Simulation summary

Task: estimate the r²SCAN+rVV10 result for a free-standing (110) slab of tetragonal (P42/nmc) ZrO$_{2}$ with 6 cation layers (indexed in a 3.6 × 3.6 × 5.2 Å basis, double-sided H$_{2}$O adsorption, 4 per side per 26 Å² cell) (remark: not checked against measurements).
Answer: interlayer relaxation between cation layers 1 and 2 relative to the bulk (numbered from the surface, averaged over both faces) 0.0 %, interlayer relaxation between cation layers 2 and 3 relative to the bulk (numbered from the surface, averaged over both faces) -0.2 % and interlayer relaxation between cation layers 3 and 4 relative to the bulk (numbered from the surface, averaged over both faces) 0.1 %

Q: What does RPBE//rev-vdW-DF2 give for SiCl on CoSi$_{2}$(110) with mixed Co/Si termination (A = 1.21 nm²) (remark: not checked against measurements)?
A: The adsorbate formation energy, averaged over all adsorbates at 0.8/nm², with respect to SiH$_{4}$(g), HCl(g) and H$_{2}$(g) is -1.37 eV, the adsorbate formation energy, averaged over all adsorbates at 6.6/nm², with respect to SiH$_{4}$(g), HCl(g) and H$_{2}$(g) is -1.17 eV, the adsorbate formation energy, averaged over all adsorbates at 7.4/nm², with respect to SiH$_{4}$(g), HCl(g) and H$_{2}$(g) is -1.14 eV and the adsorbate formation energy, averaged over all adsorbates at 9.9/nm², with respect to SiH$_{4}$(g), HCl(g) and H$_{2}$(g) is -0.79 eV.